DFT results

crystal & method & remark & energy of dimerization per dimer, negative for a bound dimer [eV] \\
\hline
gaseous AlF2(NMe2) & RPBE//r2SCAN+rVV10 & only r2SCAN+rVV10 has a lab check's verdict & -2.22 \\
gaseous Ga(NMe2)3 & ωB97M-V//r2SCAN+rVV10 & only r2SCAN+rVV10 has a lab check's verdict & -1.75 \\
gaseous InF2I & RPBE//r2SCAN+rVV10 & only r2SCAN+rVV10 has a lab check's verdict & -1.40 \\